Calculated properties

Task: estimate the r2SCAN result for tetragonal Pt5NiMg4 (P4/mmm).
Answer: magnetisation μ_0M 0.10 T and spin polarization ratio at the Fermi level -49 %